Simulation summary

* Li2CdGeSe2Te2 (Fmm2), +2% biaxial strain in the (010) plane: hybrid DFT (HSE06) out-of-plane strain normal to (010) -1.066 %
* LiIn3Mn4Sn4 (I4mm): hybrid DFT (HSE06) theoretical energy band gap 0.00 eV
* AgAl3Sb2Te2 (P-4m2): hybrid DFT (HSE06) theoretical energy band gap 1.56 eV
* Ca$_{2}$ZnO$_{2}$ClBr (I4mm): DFT (PBEsol) mean atomic volume 17.1 Å³ per atom
* MgLa$_{2}$VO$_{6}$ (R-3): M06-SX magnetic moment 0.10 Bohr magnetons per atom
* Ta3AlC2 (P63/mmc), +1.5% uniaxial strain along [1-100]: DFT (PBEsol) mean density of states in a window of roughly ±0.4 eV centred on E$_{F}$ 0.215 states/eV per atom, strain energy 3.439 meV/atom, uniaxial stress (+ tensile, − compressive) 5.675 GPa
* Li$_{2}$TaNbO$_{6}$ (Amm2): DFT (r2SCAN) (remark: doubtful) electron effective mass m* 3.05 mₑ
* Li$_{2}$CdI$_{4}$ (P-42m), +2.4% biaxial strain in the (001) plane, other dimensions held: SevenNet-0 (machine-learned potential) strain energy 2.200 meV/atom, direction-averaged in-plane stress σ$_{ip}$ (positive for tension) 0.376 GPa
* ZrIrAuAl (F-43m): DFT (PBEsol) ρ 12.60 g/cm³, average nearest-neighbor distance ⟨d$_{NN}$⟩ 2.790 Å, cell parameter a 6.444 Å, average distance from the Au site to its 8 nearest neighbors 2.790 Å
* CaInVF$_{6}$ (P312), -1.5% uniaxial strain along [0001]: PET-OMat-S (machine-learned potential) (remark: without LO-TO splitting) highest-frequency Γ mode without LO–TO splitting 472 cm^-1
* Y$_{3}$RuNi$_{2}$ (P4/mmm): hybrid DFT (HSE06) formation energy from the elements -0.43 eV/atom
* Co4SbAs3S4 (P1): DFT (r2SCAN) electron effective mass m* 2.68 mₑ